Calculated properties

Compound & Space group & Theory & r2SCAN gap without SOC [eV] \\
\hline
KGeSb & R3m & DFT-r2SCAN & 0.65 \\
AlCaPO & Pmc2$_1$, #26 & DFT-r2SCAN & 2.45 \\